Calculated properties

HSE06 on r²SCAN geometries predicts that the recoil ejection of HfF from the surface of rearranged form of amorphous HfO2 with F (kick along the outward normal to the group HfF as a whole with ligands that it shared with its neighbours, which has 4 Hf-O, 2 Hf-F and 1 F-Hf bonds to the surface and whose Hf lies 3.49 Å below the highest atom, 1.19 nm² cell at 0 K) (remark: not checked against measurements; a learned potential made the glass) has an unrelaxed removal energy of neutral HfF (all atoms fixed) of 21.65 eV.
r2SCAN gives a substitutional Re impurity at the Ti site (ReTi) in RuTi [Pm-3m, cubic] (rich limits from the elemental reference phases or the onset of spontaneous vacancy formation, neglecting secondary compound phases) (remark: not checked against measurements; may not be converged with the cell's size) a Re impurity formation energy in the Ru-rich limit, referenced to bulk Re of 0.90 eV and a Re impurity formation energy in the Ti-rich limit, referenced to bulk Re of 2.59 eV.
r2SCAN gives La on Ca's site next to La on Ca's site in CaF2 [Fm-3m] (in its lowest form at each charge) (remark: the spin is unsure; the supercell may bias an open shell's anisotropy; not checked against measurements) a lowest (most negative or least positive) strain derivative of the formation energy among defect orientations, (001) biaxial tension, q = 0 of -236 meV/%, a maximum dE_f/dε over defect orientations for biaxial tensile strain in the (001) plane, charge state 0 of -113 meV/%, a strain derivative of the defect formation energy for uniaxial stress along [110] (tensile strain positive), charge state 0, minimum over defect orientations of -63 meV/% and a highest slope of formation energy vs. tensile strain among defect orientations, uniaxial stress along [110], charge 0 of 3 meV/%.
r²SCAN on HSE06 geometries predicts that a N vacancy defect paired with a substitutional Y impurity at the Al site (VN–YAl) in aluminum nitride (AlN) (charge +2, spin 1/2, about Cs symmetry, nucleus: N with 4 Al at 1.84 to 1.92 Å, 1.84 Å from the atom with the most spin, mean of 2 alike) has a ¹⁴N NQCC of 0.48 MHz and a net spin within the atom's Voronoi cell of 0.040 electrons.
transition-state theory on RPBE//r²SCAN+rVV10 predicts that the reaction SiH2Cl2(g) → SiH2Cl* + Cl* (dissociative adsorption) at two neighbouring rebonded atoms at a step's foot (bare Si and bare Si) on otherwise H-terminated Si(001)-(2×1) with rebonded SB steps (cell cross-section 4.73 nm² parallel to the surface) (remark: r2SCAN+rVV10 missed its lab check on barriers; a lower path may exist) has a log₁₀ of the rate of crossing the barrier from the gas, per free site, in s⁻¹, at p = 1 Torr and T = 400 °C of -0.8, a log₁₀ of the rate of crossing the barrier from the gas, per free site, in s⁻¹, at p = 1 Torr and T = 600 °C of -0.3, a log₁₀ of the rate of crossing the barrier from the gas, per free site, in s⁻¹, at p = 1 Torr and T = 800 °C of 0.1 and a log₁₀ of the rate of crossing the barrier from the gas, per free site, in s⁻¹, at p = 1 Torr and T = 1000 °C of 0.5.
RPBE predicts that N diffusion along the coincidence interface of Ru(0001) with Ta-terminated WC-type TaN(0001) (near-coincidence 16:13 cell, rotated through 13.9°, TaN layer under 2.2% and 2.2% in-plane strain) (remark: the same calculation in r2SCAN missed its lab check; an idealized interface) has a migration activation energy E_m of the N interstitial along [2-1-10] of 2.19 eV and a migration activation energy E_m of the N interstitial along [01-10] of 2.19 eV.
PBEsol ΔSCF on r²SCAN+rVV10 geometries predicts that an N atom (in a molecule with no bond to the surface; bonded to N and 2 C; accepting an H bond from O) of intact adsorbed Me2NNH2 on hydroxylated α-cristobalite SiO2(101) (single silanols, 4.9 OH/nm²) (coverage 0.61 × 10¹⁴ cm⁻²) (remark: not checked against measurements) has a core-level N 1s binding-energy shift (relative to N bonded to N and 2 C in gaseous Me2NNH2) of 0.98 eV.
HSE06 predicts that Mn in an interstitial position (Mn_i) in zinc-blende SiGe (an ordered alloy, charge 0, spin 3/2, about C3v symmetry, nucleus: Si with 4 Ge at 2.38 to 2.43 Å and 1 Mn at 2.53 Å, 2.53 Å from the atom with the most spin) (remark: the ground state is unsure) has a net spin within the atom's Voronoi cell of 0.012 electrons, a spin-up minus spin-down s occupation in the atom's PAW sphere of -0.002 electrons, a PAW-sphere p spin population of the atom of 0.005 electrons and a d-projected spin magnetization within the atom's PAW sphere of 0.001 electrons.
PBEsol ΔSCF on r²SCAN+rVV10 geometries predicts that a surface O atom (bonded to 3 La, and to Hf of the adsorbate; 0.5 Å above the adsorbate-free surface's top heavy atom) beside intact adsorbed HfCp(NMe2)3 on bare hexagonal La2O3(0001) (coverage 0.83 per nm²) (remark: its lab check passed, but had no case like this; the substrate's O line converged slowly; a little less sure, as it converged slowly) has an O 1s core-level shift with respect to the substrate line of 0.62 eV.
CCSD(T)//ωB97X-D3(BJ) predicts that the gas-phase dissociative electron attachment e⁻ + Mo(MeCp)(CO) → Mo(MeCp)⁻ + CO (remark: not checked against measurements; some of this molecule's thresholds have a large triples correction; a ground state's spin is unsure) has a 0 K thermochemical limit for the reaction of 1.26 eV.
HISS gives a missing oxygen atom near the interface of o-HfO2(100) on a-SiO2 (0.7 Å into the orthorhombic HfO2 from interface 1, total charge +2, reaction: H in the O vacancy + H on a nearby anion → the vacancy + H2) (remark: one path at one site in one model; not checked against measurements) a forward energy barrier of 1.25 eV, a back-reaction barrier, E_b,rev of 0.28 eV and an E_FS − E_IS of 0.97 eV.
rev-vdW-DF2 predicts that CH adsorbed on Ni-terminated δ-Ni2Si(100) (axes b < a < c) precovered with 13.4 Si per nm² (1.05 nm² cell) has a nearest-neighbour C_ads–Si_surf distance of 1.91 Å and a length of the C–H bond in the adsorbed state of 1.10 Å.